Q: What does PET-OMat-S (machine-learned potential) give for CoNi3 (P6_3/mmc, #194) (biaxial ε_∥ = -1.2%, (0001) plane)?
A: The energy relative to the unstrained cell is 4.104 meV/atom and the mean in-plane stress, positive in tension is -5.184 GPa.

Q: What does PET-OMat-S (machine-learned potential) give for A15 Nb3Pt (Pm-3n) (-1% biaxial strain in the (110) plane)?
A: The energy relative to the unstrained cell is 3.556 meV/atom and the mean in-plane stress, positive in tension is -3.323 GPa.

Task: estimate the rVV10 result for C9H9NO2 (P-1) (+1.2% biaxial strain in the (001) plane).
Answer: energy relative to the unstrained cell 0.218 meV/atom and mean in-plane stress, positive in tension 0.306 GPa

Task: estimate the PET-OMat-S+D3(BJ) (machine-learned potential) result for CH7N7O4 (Pc) (+1.5% biaxial strain in the (001) plane).
Answer: energy relative to the unstrained cell 0.181 meV/atom and mean in-plane stress, positive in tension 0.177 GPa

Task: estimate the r²SCAN+D3(BJ) result for Ge2S3H2 (R-3, #148) (biaxial ε_∥ = +0.75%, (0001) plane).
Answer: energy relative to the unstrained cell 0.049 meV/atom and mean in-plane stress, positive in tension 0.153 GPa

Task: estimate the MACE-MPA-0 (machine-learned potential) result for Ni2Pt5 (I4/mmm, #139) (+1.5% [110] uniaxial strain, lateral dimensions fixed).
Answer: energy relative to the unstrained cell 3.082 meV/atom and uniaxial stress, positive in tension 4.478 GPa

Task: estimate the PET-OMAD-S+D3(BJ) (machine-learned potential) result for Ga4AlP5 (R3m) (+2.4% biaxial strain in the (0001) plane).
Answer: energy relative to the unstrained cell 12.60 meV/atom and mean in-plane stress, positive in tension 4.133 GPa

Task: estimate the CHGNet 0.3.0+D3(BJ) (machine-learned potential) result for ZrPbO3 (Amm2, #38) (+1.5% [001] uniaxial strain, lateral dimensions fixed).
Answer: energy relative to the unstrained cell 1.554 meV/atom and uniaxial stress, positive in tension 2.097 GPa

Q: What does MACE-MPA-0 (machine-learned potential) give for AlLuB2O6 (R-3, #148) (under biaxial strain of +2.4% in the (0001) plane, other dimensions fixed)?
A: The energy relative to the unstrained cell is 16.47 meV/atom and the mean in-plane stress, positive in tension is 10.86 GPa.

Q: What does DFT-PBEsol give for Sn2InAg9 (P-6m2, #187) (biaxial ε_∥ = +1.5%, (0001) plane) (remark: doubtful)?
A: The energy relative to the unstrained cell is 3.812 meV/atom.

Task: estimate the rVV10 result for C4H4O2 (P2_1, #4) (biaxial ε_∥ = +1%, (001) plane).
Answer: energy relative to the unstrained cell 0.090 meV/atom and mean in-plane stress, positive in tension 0.138 GPa

Q: What does DFT (r2SCAN) give for CuAgF6 (P312, #149) ([1-100]–[0001] shear strain: +1.2%)?
A: The energy relative to the unstrained cell is 0.225 meV/atom and the shear stress is 0.542 GPa.

Q: What does PET-OMAD-S (machine-learned potential) give for SnHgCu2STe3 (Cm, #8) (+2% [010] uniaxial strain)?
A: The energy relative to the unstrained cell is 1.835 meV/atom and the uniaxial stress, positive in tension is 1.097 GPa.

Task: estimate the DFT-PBEsol result for Fe14MnSi (Cmmm, #65) (+2.25% [100] uniaxial strain, lateral dimensions fixed) (remark: doubtful).
Answer: energy relative to the unstrained cell 4.999 meV/atom

Q: What does DFT-PBEsol give for In2AlN3 (P3m1) (+1% uniaxial strain along [0001])?
A: The energy relative to the unstrained cell is 0.949 meV/atom and the uniaxial stress, positive in tension is 2.445 GPa.

Task: estimate the DFT-PBEsol result for Hg2Pb3S2Te3 (Cm, #8) (-1.6% [010] uniaxial strain).
Answer: energy relative to the unstrained cell 0.984 meV/atom and uniaxial stress, positive in tension -0.665 GPa

Q: What does r²SCAN+D3(BJ) give for SnGeSSe3 (P3m1, #156) (biaxial ε_∥ = +2.4%, (0001) plane)?
A: The energy relative to the unstrained cell is 11.79 meV/atom and the mean in-plane stress, positive in tension is 3.199 GPa.

Task: estimate the DFT-PBEsol result for SnHgCu2S3Te (Cm, #8) ([001]–[010] shear strain: +3.6%).
Answer: energy relative to the unstrained cell 2.263 meV/atom and shear stress 0.883 GPa

Task: estimate the hybrid DFT (HSE06) result for ZrO2 (Pca2_1, #29) (biaxial ε_∥ = +3%, (010) plane) (remark: doubtful: two programs disagree under PBEsol).
Answer: energy relative to the unstrained cell 20.40 meV/atom

Q: What does PET-OMat-S+D3(BJ) (machine-learned potential) give for Sc2CI2 (P-3m1, #164) (biaxial ε_∥ = -1%, (0001) plane)?
A: The energy relative to the unstrained cell is 2.539 meV/atom and the mean in-plane stress, positive in tension is -1.835 GPa.

Task: estimate the EAM (force field) result for TiWMoCo (Imm2) (-0.5% uniaxial strain along [010]).
Answer: energy relative to the unstrained cell 0.289 meV/atom and uniaxial stress, positive in tension -1.187 GPa

Task: estimate the MACE-MPA-0+D3(BJ) (machine-learned potential) result for Mo2ZrO8 (P-3m1, #164) (+2% [1-100] uniaxial strain).
Answer: energy relative to the unstrained cell 1.349 meV/atom and uniaxial stress, positive in tension 1.376 GPa

Task: estimate the PET-OMAD-S (machine-learned potential) result for Ba2GeSe4 (P2_1/m, #11) (biaxial ε_∥ = +1%, (100) plane).
Answer: energy relative to the unstrained cell 0.796 meV/atom and mean in-plane stress, positive in tension 0.351 GPa

Task: estimate the DFT (r2SCAN) result for Sn4Ge4SeSTe6 (P-1) (-1.2% biaxial strain in the (001) plane).
Answer: energy relative to the unstrained cell 2.989 meV/atom and mean in-plane stress, positive in tension -1.361 GPa